Computed values

Ni3V13 (P4/mmm)
functional: DFT (PBE)
electronic DOS in a window of about ±0.4 eV centered on the Fermi energy: 1.218 states/eV per atom

B4N3As (Pmm2), Ge substituting for B (next to 4 N), 12.5% Ge
functional: MS2
electronic DOS in a window of about ±0.4 eV centered on the Fermi energy: 0.116 states/eV per atom

rock-salt hafnium mononitride (Fm-3m), Sc_{Hf} defect, 1/27 substitution
functional: DFT (r2SCAN)
electronic DOS in a window of about ±0.4 eV centered on the Fermi energy: 0.264 states/eV per atom

TaMoN2 (P-3m1)
functional: DFT (PBEsol)
electronic DOS in a window of about ±0.4 eV centered on the Fermi energy: 0.423 states/eV per atom

ordered Ge0.875Si0.125 (R3)
functional: rev-vdW-DF2
electronic DOS in a window of about ±0.4 eV centered on the Fermi energy: 0.191 states/eV per atom

Hg2La (P6/mmm), at a (0001) biaxial strain of -1%
functional: WC
electronic DOS in a window of about ±0.4 eV centered on the Fermi energy: 0.725 states/eV per atom

face-centered cubic gold, Co_{Au} defect, doped with 12.5% cobalt
functional: rSCAN
electronic DOS in a window of about ±0.4 eV centered on the Fermi energy: 0.335 states/eV per atom
spin polarisation near the Fermi level: -11.43 %
cell spin magnetic moment: 2.13 Bohr magnetons
largest on-site spin moment: 2.002 Bohr magnetons

MoNbN2 (Pmm2)
functional: DFT (PBE)
electronic DOS in a window of about ±0.4 eV centered on the Fermi energy: 0.406 states/eV per atom
polycrystalline shear modulus in the Voigt-Reuss-Hill approximation: 190.5 GPa
Young's modulus (Voigt–Reuss–Hill average): 479.2 GPa
Poisson's ratio (Voigt–Reuss–Hill average): 0.258

SnCd2SSe2 (P3m1), Ga_{Cd} defect (next to 6 Se), doped with 25% gallium
functional: DFT (PBEsol)
electronic DOS in a window of about ±0.4 eV centered on the Fermi energy: 0.201 states/eV per atom

Al6NbTi (Cmmm), neutral Al_{Ti} defect, periodic cell with 32 atoms
functional: DFT (PBEsol)
electronic DOS in a window of about ±0.4 eV centered on the Fermi energy: 0.317 states/eV per atom

Ru3TaTi2 (Cmmm)
functional: DFT (PBEsol)
remark: doubtful
electronic DOS in a window of about ±0.4 eV centered on the Fermi energy: 0.582 states/eV per atom

GeCSi3 (Cm)
functional: DFT (PBEsol)
electronic DOS in a window of about ±0.4 eV centered on the Fermi energy: 0.088 states/eV per atom

infinite-layer CuCaO2
functional: DFT (PBE)
electronic DOS in a window of about ±0.4 eV centered on the Fermi energy: 0.189 states/eV per atom

Nb2TaC3 (I4/mmm), neutral C_{Nb} defect, periodic cell with 30 atoms
functional: DFT (PBEsol)
electronic DOS in a window of about ±0.4 eV centered on the Fermi energy: 0.298 states/eV per atom

NbRe3S4Te4 (R3m), neutral Te vacancy (next to 3 Re), 24-atom cell
functional: DFT (PBE)
electronic DOS in a window of about ±0.4 eV centered on the Fermi energy: 0.477 states/eV per atom

Sn2GeSi11C2 (Cm)
functional: DFT (PBEsol)
electronic DOS in a window of about ±0.4 eV centered on the Fermi energy: 0.201 states/eV per atom
alloy formation enthalpy from the Cm parent compounds Ge3Si11C2 and Sn3Si11C2: 30.36 meV/atom

ordered Hf0.5Ti0.5N (Pmmn), Pb_{Ti} defect, 1/8 substitution
functional: DFT (PBE)
electronic DOS in a window of about ±0.4 eV centered on the Fermi energy: 0.357 states/eV per atom

Hf5C3N2 (R-3m)
functional: DFT (PBE)
remark: doubtful: it relaxed to a cell whose proportions differ from the given one's by over 8%
electronic DOS in a window of about ±0.4 eV centered on the Fermi energy: 0.230 states/eV per atom

AlBaSi (P-6m2), Ga_{Si} defect, doped with 25% gallium
functional: AM05
electronic DOS in a window of about ±0.4 eV centered on the Fermi energy: 0.538 states/eV per atom

Al3Ru2 (I4/mmm)
functional: DFT (PBE)
electronic DOS in a window of about ±0.4 eV centered on the Fermi energy: 0.326 states/eV per atom

ordered TiSi0.5Ge0.5 (P2/m), neutral V_{Ge} defect, periodic cell with 24 atoms
functional: DFT (PBE)
electronic DOS in a window of about ±0.4 eV centered on the Fermi energy: 0.752 states/eV per atom

Al (aluminum) (I4/mmm), Ag_{Al} defect, 1/36 substitution
functional: DFT (r2SCAN)
electronic DOS in a window of about ±0.4 eV centered on the Fermi energy: 0.364 states/eV per atom

TiTaSi4 (Amm2), neutral Ti vacancy, 30-atom cell
functional: r2SCAN+rVV10
electronic DOS in a window of about ±0.4 eV centered on the Fermi energy: 0.308 states/eV per atom

VNbN2 (Pmm2), Sb_{Nb} defect, doped with 25% antimony
functional: DFT (r2SCAN)
remark: doubtful: the average over energy may be far from the value at the Fermi level itself, and can even change the other way
electronic DOS in a window of about ±0.4 eV centered on the Fermi energy: 0.181 states/eV per atom

TiTaN2 (P-6)
functional: PW91
electronic DOS in a window of about ±0.4 eV centered on the Fermi energy: 0.357 states/eV per atom

Ag5GaTa2 (P-4m2)
functional: DFT (PBEsol)
electronic DOS in a window of about ±0.4 eV centered on the Fermi energy: 0.547 states/eV per atom

PdPtSi (F-43m), Ag_{Pd} defect, 1/8 substitution
functional: DFT (r2SCAN)
remark: doubtful
electronic DOS in a window of about ±0.4 eV centered on the Fermi energy: 0.386 states/eV per atom

TcReO6 (P4/mmm)
functional: DFT (PBE)
electronic DOS in a window of about ±0.4 eV centered on the Fermi energy: 0.260 states/eV per atom

B27 titanium monosilicide, neutral B_{i} defect, periodic cell with 32 atoms
functional: DFT (PBEsol)
electronic DOS in a window of about ±0.4 eV centered on the Fermi energy: 0.421 states/eV per atom

TiCuSb (P63/mmc)
functional: vdW-DF-cx
electronic DOS in a window of about ±0.4 eV centered on the Fermi energy: 0.961 states/eV per atom

PtNiAs4 (P2_1/c), Sn_{As} defect (next to 1 As, 2 Ni and 1 Pt), 1/16 substitution
functional: AM05
electronic DOS in a window of about ±0.4 eV centered on the Fermi energy: 0.271 states/eV per atom

Ni16Mn6P7 (Fm-3m), Cl_{P} defect (site 1 of 2), 1/7 substitution
functional: DFT (r2SCAN)
electronic DOS in a window of about ±0.4 eV centered on the Fermi energy: 0.454 states/eV per atom
spin polarisation near the Fermi level: -10.77 %
cell spin magnetic moment: 24.34 Bohr magnetons
largest on-site spin moment: 3.821 Bohr magnetons